Relaxed structures from a DFT study of these cases:
- bis(ethylcyclopentadienyl)ruthenium adsorbed on a full inhibitor layer of 1-hexene (bound by BuCHCH2 → C6H11* + ½ H2; 4.4 per nm²) on bare Ru(0001)
- the reaction Ru(EtCp)2 → C14H17Ru* + H* (by C-H scission; Ru(EtCp)2 = bis(ethylcyclopentadienyl)ruthenium) at a full inhibitor layer of 1-hexene (bound by BuCHCH2 → C6H11* + ½ H2; 4.4 per nm²) on bare Ru(0001)
- bis(ethylcyclopentadienyl)ruthenium adsorbed on a full inhibitor layer of 1-hexene (bound by BuCHCH2 → C6H11* + ½ H2; 4.4 per nm²), less one molecule per cell, on bare Ru(0001)
- the reaction Ru(EtCp)2 → C14H17Ru* + H* (by C-H scission; Ru(EtCp)2 = bis(ethylcyclopentadienyl)ruthenium) at a full inhibitor layer of 1-hexene (bound by BuCHCH2 → C6H11* + ½ H2; 4.4 per nm²), less one molecule per cell, on bare Ru(0001)

They can include metastable forms and reference structures, such as a clean host or a free molecule. Learned potentials proposed many of the starting structures, and made any amorphous part.

A slab (C56H95Ru101), relaxed in r2SCAN+rVV10 with the first 50 atoms held:
252
Lattice="13.485 0 0 -6.7425 11.6784 0 0 0 32.5" pbc="T T F"
Ru 0 1.557 6
Ru 2.697 1.557 6
Ru 5.394 1.557 6
Ru 8.091 1.557 6
Ru 10.788 1.557 6
Ru -1.349 3.893 6
Ru 1.348 3.893 6
Ru 4.045 3.893 6
Ru 6.742 3.893 6
Ru 9.439 3.893 6
Ru -2.697 6.229 6
Ru 0 6.229 6
Ru 2.697 6.229 6
Ru 5.394 6.229 6
Ru 8.091 6.229 6
Ru -4.046 8.564 6
Ru -1.349 8.564 6
Ru 1.348 8.564 6
Ru 4.045 8.564 6
Ru 6.742 8.564 6
Ru -5.394 10.9 6
Ru -2.697 10.9 6
Ru 0 10.9 6
Ru 2.697 10.9 6
Ru 5.394 10.9 6
Ru 1.348 0.779 8.126
Ru 4.045 0.779 8.126
Ru 6.742 0.779 8.126
Ru 9.439 0.779 8.126
Ru 12.136 0.779 8.126
Ru 0 3.114 8.126
Ru 2.697 3.114 8.126
Ru 5.394 3.114 8.126
Ru 8.091 3.114 8.126
Ru 10.788 3.114 8.126
Ru -1.349 5.45 8.126
Ru 1.348 5.45 8.126
Ru 4.045 5.45 8.126
Ru 6.742 5.45 8.126
Ru 9.439 5.45 8.126
Ru -2.697 7.786 8.126
Ru 0 7.786 8.126
Ru 2.697 7.786 8.126
Ru 5.394 7.786 8.126
Ru 8.091 7.786 8.126
Ru -4.046 10.121 8.126
Ru -1.349 10.121 8.126
Ru 1.348 10.121 8.126
Ru 4.045 10.121 8.126
Ru 6.742 10.121 8.126
Ru 2.712 1.559 10.202
Ru 5.382 1.557 10.231
Ru -1.35 3.885 10.243
Ru 1.333 3.889 10.242
Ru 6.736 3.889 10.25
Ru -2.701 6.224 10.185
Ru 2.705 6.224 10.19
Ru 5.382 6.229 10.25
Ru -4.028 8.561 10.235
Ru -1.354 8.551 10.249
Ru -5.391 10.911 10.239
Ru -2.704 10.92 10.236
Ru 2.699 10.91 10.234
Ru -0.004 1.551 10.262
Ru 8.082 1.55 10.273
Ru 10.775 1.556 10.251
Ru 4.053 3.9 10.272
Ru 9.43 3.899 10.256
Ru 0.01 6.236 10.261
Ru 8.119 6.232 10.267
Ru 1.361 8.558 10.27
Ru 4.031 8.557 10.251
Ru 6.74 8.572 10.26
Ru 0.001 10.912 10.259
Ru 5.387 10.903 10.254
Ru 6.76 0.788 12.331
Ru 9.428 0.821 12.303
Ru 0.005 3.14 12.285
Ru 2.649 3.093 12.265
Ru 8.114 3.123 12.298
Ru 10.756 3.081 12.29
Ru -1.345 5.424 12.302
Ru 4.024 5.442 12.324
Ru 6.747 5.444 12.306
Ru -0.004 7.785 12.289
Ru 8.026 7.77 12.317
Ru -1.355 10.095 12.292
Ru 4.021 10.13 12.314
Ru 6.74 10.158 12.297
Ru 1.354 0.775 12.353
Ru 3.982 0.785 12.371
Ru 12.126 0.815 12.388
Ru 5.397 3.139 12.365
Ru 1.313 5.433 12.355
Ru 9.436 5.418 12.39
Ru 5.43 7.802 12.367
Ru -4.034 10.112 12.373
Ru 1.329 10.116 12.378
Ru -2.689 7.834 12.468
Ru 2.698 7.835 12.472
C 5.269 1.524 13.762
C -2.685 6.265 13.758
C 2.629 6.256 13.769
C 0.122 0.204 13.854
C 6.852 7.144 13.86
C -2.758 9.281 13.885
C 2.619 9.275 13.883
H 6.22 0.896 14.102
H 3.617 5.692 14.112
H -1.635 5.762 14.062
H 6.846 6.039 14.192
H -1.802 9.842 14.208
H 3.548 9.848 14.242
H 6.851 10.811 14.241
C 5.185 2.712 14.546
C 1.502 5.816 14.522
C 12.711 1.04 14.566
C 9.791 5.722 14.594
C 5.944 7.897 14.627
C 1.436 9.634 14.572
C -3.889 9.707 14.613
H -0.475 2.087 14.679
H 0.707 8.835 14.724
H 6.151 8.96 14.744
H 4.185 3.04 14.83
H 0.79 6.588 14.825
H -4.671 8.964 14.775
H 9.02 6.407 14.944
H 2.107 3.81 14.981
H 10.758 3.86 15.04
H 7.191 2.594 15.287
H 1.966 11.58 15.295
H 6.481 4.193 15.387
C 1.513 4.617 15.434
C 6.259 3.128 15.52
H 0.489 4.226 15.508
H 4.721 11.237 15.497
H -2.967 11.422 15.486
H -4.713 11.469 15.504
C 10.134 4.609 15.55
C 1.384 10.709 15.623
C -3.857 10.801 15.64
C 11.908 0.532 15.733
H 5.103 6.238 15.68
C 5.118 7.334 15.745
H 4.076 7.669 15.659
H 0.347 11.046 15.729
H 11.078 1.217 15.945
H 9.226 4.087 15.876
H -1.732 5.745 16.395
H 5.183 0.885 16.549
H -2.513 8.61 16.627
C 2.039 4.92 16.835
C -2.59 5.164 16.76
H 3.08 5.261 16.768
H 6.809 11.294 16.781
H 1.616 8.082 16.908
H 2.974 10.054 16.934
C 12.817 0.41 16.962
C 5.838 2.894 16.975
C 1.89 10.216 16.986
H -0.084 1.334 17.066
H 4.887 3.419 17.145
C 5.671 7.772 17.103
C -3.88 10.216 17.057
H -1.482 3.371 17.155
H 6.729 7.488 17.181
H 5.646 8.869 17.16
H 0.147 8.97 17.247
H -4.775 9.587 17.168
H 2.523 2.887 17.325
H 1.475 5.759 17.266
H -3.227 5.878 17.3
H -1.761 10.04 17.31
C 5.682 1.426 17.36
C -2.643 9.391 17.386
H 6.678 0.979 17.461
C 1.219 8.933 17.473
H 6.572 3.356 17.642
C -2.092 4.091 17.716
H 1.736 11.01 17.728
H 0.91 3.37 17.798
C 1.949 3.715 17.761
H -3.985 11.03 17.785
H 10.537 3.534 18.113
H 3.823 7.36 18.115
H 4.763 10.888 18.181
C 12.074 0.143 18.261
H 5.022 6.093 18.267
C 4.893 7.181 18.271
H 11.332 0.932 18.412
H 7.935 5.056 18.376
H 3.848 1.533 18.508
H -0.462 5.297 18.48
C 4.891 1.24 18.65
H 9.091 1.585 18.595
H -3.569 8.089 18.847
C -2.703 8.753 18.767
C -1.277 4.677 18.862
H 4.899 0.2 18.984
H -1.808 8.162 18.977
C 1.413 8.706 18.967
C 2.442 4.018 19.169
H 3.483 4.348 19.154
H 2.471 8.737 19.239
H 1.017 7.738 19.284
C 7.753 5.038 19.441
H 6.985 10.942 19.356
C 13.008 0.08 19.461
H 5.3 1.857 19.454
H -0.831 3.903 19.491
H -1.898 5.307 19.503
H 0.906 9.483 19.545
H 0.092 1.01 19.557
H 5.699 4.157 19.612
H 1.853 4.82 19.621
C 5.324 7.748 19.616
H -2.799 9.509 19.551
C 9.049 1.65 19.672
H 5.152 8.827 19.656
H 2.378 3.145 19.822
H 6.387 7.569 19.796
H 7.048 0.767 20.15
C 6.573 4.566 20.094
H 11.018 2.57 20.211
H 9.628 5.924 20.289
H 4.77 7.289 20.439
H 5.715 11.605 20.392
C 7.964 1.221 20.494
C 10.069 2.17 20.529
C 8.649 5.5 20.453
Ru 8.267 3.372 20.754
C 6.726 4.736 21.506
C 8.018 5.315 21.722
C 8.312 1.487 21.853
C 9.617 2.076 21.884
H -1.304 3.262 22.188
H 5.07 3.604 22.177
C 5.678 4.442 22.532
H 10.912 4.451 22.477
H 4.998 5.302 22.594
H 7.702 1.264 22.716
H 8.447 5.568 22.68
C 11.401 3.567 22.889
C 10.388 2.451 23.112
H 10.908 1.56 23.487
H -1.597 3.843 23.825
H 9.679 2.74 23.894
H 6.915 3.289 23.879
C 6.229 4.137 23.919
H 6.776 4.988 24.327
H 5.424 3.899 24.615

A slab (C56H95Ru101), relaxed in r2SCAN+rVV10 with the first 50 atoms held:
252
Lattice="13.485 0 0 -6.7425 11.6784 0 0 0 32.5" pbc="T T F"
Ru 0 1.557 6
Ru 2.697 1.557 6
Ru 5.394 1.557 6
Ru 8.091 1.557 6
Ru 10.788 1.557 6
Ru -1.349 3.893 6
Ru 1.348 3.893 6
Ru 4.045 3.893 6
Ru 6.742 3.893 6
Ru 9.439 3.893 6
Ru -2.697 6.229 6
Ru 0 6.229 6
Ru 2.697 6.229 6
Ru 5.394 6.229 6
Ru 8.091 6.229 6
Ru -4.046 8.564 6
Ru -1.349 8.564 6
Ru 1.348 8.564 6
Ru 4.045 8.564 6
Ru 6.742 8.564 6
Ru -5.394 10.9 6
Ru -2.697 10.9 6
Ru 0 10.9 6
Ru 2.697 10.9 6
Ru 5.394 10.9 6
Ru 1.348 0.779 8.126
Ru 4.045 0.779 8.126
Ru 6.742 0.779 8.126
Ru 9.439 0.779 8.126
Ru 12.136 0.779 8.126
Ru 0 3.114 8.126
Ru 2.697 3.114 8.126
Ru 5.394 3.114 8.126
Ru 8.091 3.114 8.126
Ru 10.788 3.114 8.126
Ru -1.349 5.45 8.126
Ru 1.348 5.45 8.126
Ru 4.045 5.45 8.126
Ru 6.742 5.45 8.126
Ru 9.439 5.45 8.126
Ru -2.697 7.786 8.126
Ru 0 7.786 8.126
Ru 2.697 7.786 8.126
Ru 5.394 7.786 8.126
Ru 8.091 7.786 8.126
Ru -4.046 10.121 8.126
Ru -1.349 10.121 8.126
Ru 1.348 10.121 8.126
Ru 4.045 10.121 8.126
Ru 6.742 10.121 8.126
Ru 2.712 1.559 10.202
Ru 5.382 1.558 10.232
Ru -1.351 3.885 10.243
Ru 1.333 3.89 10.243
Ru 6.736 3.889 10.25
Ru -2.7 6.224 10.187
Ru 2.704 6.225 10.189
Ru 5.382 6.23 10.249
Ru -4.026 8.561 10.235
Ru -1.352 8.551 10.249
Ru 4.031 8.556 10.249
Ru -5.39 10.91 10.24
Ru -2.703 10.919 10.235
Ru 2.698 10.91 10.234
Ru -0.005 1.551 10.26
Ru 8.081 1.551 10.273
Ru 10.774 1.556 10.25
Ru 4.053 3.9 10.271
Ru 9.43 3.899 10.254
Ru 0.009 6.235 10.262
Ru 8.118 6.232 10.265
Ru 1.36 8.557 10.269
Ru 6.74 8.575 10.26
Ru 0.001 10.913 10.259
Ru 5.389 10.903 10.253
Ru 1.35 0.78 12.348
Ru 6.758 0.79 12.33
Ru 9.428 0.824 12.303
Ru 0.005 3.139 12.284
Ru 2.65 3.093 12.265
Ru 8.115 3.124 12.298
Ru 10.754 3.083 12.289
Ru -1.345 5.423 12.307
Ru 4.025 5.443 12.32
Ru 6.75 5.445 12.305
Ru -0.005 7.784 12.29
Ru 8.023 7.775 12.315
Ru -1.352 10.094 12.294
Ru 4.024 10.129 12.313
Ru 6.741 10.159 12.299
Ru 3.985 0.786 12.367
Ru 12.124 0.812 12.386
Ru 5.396 3.14 12.367
Ru 1.315 5.431 12.354
Ru 9.435 5.425 12.386
Ru 5.429 7.801 12.366
Ru -4.031 10.11 12.369
Ru 1.331 10.12 12.375
Ru -2.682 7.834 12.469
Ru 2.693 7.836 12.475
C 5.265 1.527 13.766
C -2.681 6.263 13.763
C 2.633 6.256 13.765
C 0.124 0.235 13.866
C 6.848 7.144 13.856
C -2.756 9.279 13.889
C 2.634 9.284 13.873
H 6.218 0.908 14.106
H -1.667 5.712 14.082
H 3.628 5.694 14.1
H 6.853 6.035 14.182
H -1.786 9.832 14.197
H 3.586 9.857 14.205
H 6.869 10.851 14.268
C 1.521 5.795 14.524
C 12.695 1.069 14.56
H -0.521 2.127 14.646
C 5.163 2.71 14.554
C 9.746 5.808 14.584
C 5.931 7.879 14.628
C -3.866 9.741 14.624
C 1.489 9.703 14.59
H 4.157 3.03 14.824
H 0.798 6.553 14.837
H 0.73 8.944 14.791
H 6.123 8.944 14.754
H -4.67 9.029 14.81
H 9.003 6.556 14.856
H 2.203 3.816 14.996
H 2.284 0.036 15.205
H 2.209 11.613 15.193
H 7.157 2.604 15.324
H 10.622 3.969 15.278
H 6.442 4.203 15.394
C 1.566 4.597 15.435
C 6.221 3.14 15.54
H 0.561 4.16 15.488
C 9.901 4.728 15.617
H 4.06 7.616 15.642
C 1.539 10.834 15.578
C -3.809 10.91 15.569
H 4.97 11.17 15.615
H -2.795 11.326 15.553
C 11.908 0.565 15.739
H 8.942 4.213 15.744
H 5.1 6.196 15.651
C 5.104 7.29 15.732
H 0.546 11.292 15.658
H 10.93 1.059 15.8
H -1.426 6.424 16.225
H 4.997 0.962 16.628
H 0.269 0.564 16.845
H -1.07 4.803 16.798
C 2.051 4.942 16.843
H 3.116 5.203 16.803
H 2.962 9.868 16.892
C 12.702 0.812 17.029
C 5.792 2.925 16.996
C 10.345 5.329 16.959
C -1.663 5.7 17.015
H -5.249 10.152 16.982
C 1.994 10.382 16.972
C -4.223 10.547 16.994
C 5.639 7.72 17.099
H 0.863 8.547 17.124
H -3.282 8.612 17.11
H 5.622 8.815 17.148
H 4.849 3.464 17.166
H 1.536 5.846 17.192
H 9.738 6.222 17.164
H 6.694 7.432 17.195
H -0.801 1.886 17.258
H 6.591 0.967 17.351
C 5.613 1.462 17.381
H 2.309 2.899 17.467
H 2.172 11.271 17.589
H -4.259 11.467 17.592
H 9.173 2.26 17.663
H 6.536 3.378 17.661
C -3.311 9.545 17.686
C 0.989 9.483 17.682
H -2.285 9.933 17.681
H 0.008 9.975 17.672
C 1.831 3.814 17.842
H 10.118 4.628 17.767
H 0.759 3.589 17.896
H 5.489 10.633 17.988
H 3.767 7.312 18.062
C 12.21 0.022 18.233
H 7.591 5.441 18.281
H 4.97 6.062 18.291
C 4.834 7.149 18.259
H 11.165 0.267 18.441
C -1.256 6.272 18.366
H -0.182 6.461 18.421
H -1.764 7.22 18.554
C 9.36 2.154 18.723
C 4.977 1.282 18.755
H 3.96 1.683 18.766
H 4.921 0.228 19.039
H 11.302 3.232 19.005
H -4.757 8.822 19.133
C 1.391 9.175 19.119
C -3.762 9.275 19.115
C 2.354 4.15 19.232
H 3.431 4.341 19.21
H -1.517 5.587 19.179
H 2.349 8.65 19.156
C 7.677 5.28 19.346
H -6.132 11.637 19.301
H 7.607 0.953 19.439
C 10.487 2.67 19.437
C 13.062 0.273 19.469
H 5.546 1.809 19.526
H 1.871 5.049 19.623
C 5.21 7.761 19.601
H -3.082 8.606 19.647
H 0.648 8.552 19.621
H 5.011 8.836 19.606
H -0.409 1.337 19.723
C 8.532 1.462 19.662
H 1.505 10.097 19.697
H -3.816 10.207 19.685
H 5.825 4.12 19.845
H 6.271 7.613 19.818
H 2.175 3.337 19.941
H 9.613 6.286 19.85
Ru 8.67 3.56 20.226
C 6.747 4.579 20.172
C 8.749 5.73 20.179
H 5.94 11.408 20.337
H 4.642 7.311 20.419
C 10.363 2.308 20.817
H -0.667 3.718 20.78
C 9.147 1.56 20.948
C 7.237 4.579 21.518
H -1.913 4.703 21.549
C 8.474 5.302 21.515
C -1.282 3.82 21.677
H 8.764 1.145 21.868
C 11.349 2.581 21.91
H 12.003 1.706 22.016
H 5.99 3.122 22.429
H 9.093 5.484 22.382
H -0.608 3.994 22.517
H 4.775 5.316 22.532
C 6.519 4.037 22.71
H 10.807 2.672 22.856
C 5.526 5.053 23.279
H 7.248 3.756 23.476
H 6.037 5.971 23.573
H 5.01 4.654 24.154

A slab (C42H77Ru100), relaxed in r2SCAN+rVV10 with the first 50 atoms held:
219
Lattice="13.485 0 0 -6.7425 11.6784 0 0 0 27.5" pbc="T T F"
Ru 0 1.557 6
Ru 2.697 1.557 6
Ru 5.394 1.557 6
Ru 8.091 1.557 6
Ru 10.788 1.557 6
Ru -1.349 3.893 6
Ru 1.348 3.893 6
Ru 4.045 3.893 6
Ru 6.742 3.893 6
Ru 9.439 3.893 6
Ru -2.697 6.229 6
Ru 0 6.229 6
Ru 2.697 6.229 6
Ru 5.394 6.229 6
Ru 8.091 6.229 6
Ru -4.046 8.564 6
Ru -1.349 8.564 6
Ru 1.348 8.564 6
Ru 4.045 8.564 6
Ru 6.742 8.564 6
Ru -5.394 10.9 6
Ru -2.697 10.9 6
Ru 0 10.9 6
Ru 2.697 10.9 6
Ru 5.394 10.9 6
Ru 1.348 0.779 8.126
Ru 4.045 0.779 8.126
Ru 6.742 0.779 8.126
Ru 9.439 0.779 8.126
Ru 12.136 0.779 8.126
Ru 0 3.114 8.126
Ru 2.697 3.114 8.126
Ru 5.394 3.114 8.126
Ru 8.091 3.114 8.126
Ru 10.788 3.114 8.126
Ru -1.349 5.45 8.126
Ru 1.348 5.45 8.126
Ru 4.045 5.45 8.126
Ru 6.742 5.45 8.126
Ru 9.439 5.45 8.126
Ru -2.697 7.786 8.126
Ru 0 7.786 8.126
Ru 2.697 7.786 8.126
Ru 5.394 7.786 8.126
Ru 8.091 7.786 8.126
Ru -4.046 10.121 8.126
Ru -1.349 10.121 8.126
Ru 1.348 10.121 8.126
Ru 4.045 10.121 8.126
Ru 6.742 10.121 8.126
Ru 2.712 1.558 10.204
Ru 5.381 1.557 10.232
Ru 10.773 1.554 10.248
Ru -1.349 3.886 10.242
Ru 1.332 3.891 10.246
Ru 6.736 3.891 10.249
Ru -2.7 6.226 10.186
Ru 2.704 6.225 10.189
Ru 5.383 6.23 10.247
Ru -4.025 8.561 10.237
Ru 4.03 8.557 10.25
Ru -5.392 10.911 10.244
Ru -2.703 10.919 10.238
Ru 2.699 10.911 10.233
Ru 5.39 10.901 10.25
Ru -0.003 1.55 10.261
Ru 8.081 1.551 10.272
Ru 4.053 3.901 10.271
Ru 9.43 3.9 10.254
Ru 0.01 6.237 10.261
Ru 8.117 6.234 10.265
Ru -1.355 8.55 10.252
Ru 1.359 8.557 10.269
Ru 6.74 8.575 10.263
Ru 0 10.912 10.26
Ru 6.758 0.791 12.33
Ru 9.427 0.822 12.301
Ru 0.006 3.135 12.285
Ru 2.652 3.095 12.265
Ru 8.113 3.123 12.295
Ru 10.753 3.081 12.283
Ru -1.345 5.425 12.303
Ru 4.028 5.445 12.32
Ru 6.748 5.446 12.305
Ru -0.004 7.784 12.291
Ru 8.028 7.773 12.317
Ru -1.354 10.092 12.295
Ru 4.025 10.134 12.312
Ru 6.738 10.159 12.297
Ru 1.353 0.776 12.354
Ru 3.986 0.787 12.371
Ru 12.132 0.817 12.382
Ru 5.396 3.141 12.366
Ru 1.317 5.434 12.356
Ru 9.436 5.422 12.382
Ru 5.432 7.807 12.367
Ru -4.031 10.112 12.371
Ru 1.33 10.117 12.374
Ru -2.691 7.828 12.484
Ru 2.694 7.84 12.475
C 5.27 1.531 13.768
C -2.687 6.245 13.769
C 2.641 6.26 13.763
C 0.124 0.279 13.894
C 6.855 7.16 13.864
C -2.758 9.278 13.898
C 2.628 9.285 13.878
H 6.227 0.915 14.105
H -1.645 5.725 14.066
H 3.645 5.707 14.097
H 6.843 6.061 14.203
H -1.787 9.822 14.208
H 3.569 9.862 14.219
H 6.853 10.927 14.345
C 12.697 1.182 14.508
C 1.539 5.786 14.527
H -0.463 2.23 14.576
C 5.17 2.718 14.551
C 9.776 5.701 14.588
C 5.945 7.931 14.615
C -3.867 9.742 14.632
C 1.463 9.685 14.577
H 6.166 8.992 14.724
H 4.164 3.032 14.829
H 0.808 6.531 14.85
H 0.719 8.91 14.769
H -4.679 9.035 14.8
H 9.005 6.389 14.935
H 2.268 3.822 14.98
H 10.799 3.881 15.051
H 2.354 0.056 15.232
H 2.129 11.612 15.199
H 7.177 2.656 15.287
H 6.428 4.24 15.365
C 1.617 4.584 15.43
C 6.234 3.173 15.519
H 9.112 3.906 15.537
H 0.626 4.119 15.49
C 10.017 4.52 15.491
H 10.858 1.331 15.607
H 4.058 7.711 15.615
C 1.466 10.817 15.565
C -3.801 10.888 15.607
H 0.461 11.252 15.615
H 4.81 11.394 15.561
C 11.805 0.78 15.653
H 5.09 6.289 15.68
C 5.1 7.385 15.727
H -2.767 11.248 15.66
H -1.807 6.612 16.4
H -0.961 5.078 16.498
H 5.143 0.948 16.648
C 2.105 4.929 16.836
H 3.154 5.246 16.784
C 10.425 4.932 16.912
H 2.888 9.931 16.932
H -5.363 10.188 16.91
H -0.014 0.553 16.999
C 12.491 1.046 16.994
C 5.839 2.948 16.983
C -1.735 5.685 16.981
C 1.887 10.384 16.973
C -4.313 10.502 16.994
H -0.791 2.122 17.079
C 5.624 7.845 17.09
H -3.539 8.492 17.057
H 0.923 8.457 17.107
H 5.596 8.943 17.13
H 4.864 3.421 17.16
H 1.547 5.797 17.211
H 6.681 7.565 17.19
H 6.77 1.043 17.291
C 5.768 1.478 17.374
H 2.477 2.891 17.418
H 9.631 5.55 17.353
H 10.493 4.03 17.533
H -0.105 9.811 17.535
H 6.554 3.466 17.635
C 0.914 9.416 17.638
H 1.983 11.278 17.601
H -4.311 11.394 17.633
C -3.521 9.396 17.678
H -2.468 9.695 17.746
C 1.957 3.773 17.816
H 0.899 3.494 17.876
H 3.76 7.488 18.091
H 4.705 11.201 18.093
C 11.684 0.588 18.2
H 10.72 1.11 18.212
H 4.913 6.181 18.243
C 4.824 7.273 18.251
C -1.312 6.007 18.407
H -0.356 6.533 18.431
C 5.221 1.251 18.776
H 4.201 1.634 18.864
H -2.051 6.643 18.9
H 5.2 0.188 19.031
H -1.208 5.096 19.004
H 8.367 8.788 19.008
C -4.068 9.091 19.066
C 1.232 9.197 19.111
C 2.479 4.109 19.206
H 3.55 4.323 19.184
H 2.246 8.81 19.243
H -0.122 0.263 19.529
C 12.422 0.82 19.511
H 5.83 1.762 19.526
H -0.821 1.878 19.641
H 1.974 4.993 19.605
C 5.268 7.817 19.601
H -3.517 8.29 19.562
H 0.542 8.489 19.575
H 5.18 8.906 19.633
H -4.019 9.975 19.707
H 1.167 10.137 19.665
H 6.313 7.565 19.799
H 2.318 3.288 19.908
H 11.83 0.504 20.371
H 4.668 7.409 20.417
